compound	symmetry	functional	average volume of strontium atoms by Bader partitioning [Å3]	average volume of magnesium atoms by Bader partitioning [Å3]	average volume of palladium atoms by Bader partitioning [Å3]
SrMg2Pd2	I4/mmm	r²SCAN	20.6	8.7	37.1